Computed values

Rb3Al2GaBi3H3 (R3) by SevenNet-0+D3(BJ) (machine-learned potential) → V/N 28.6 Å³/atom
CaAg2In (Fm-3m) by LDA → V/N 19.9 Å³/atom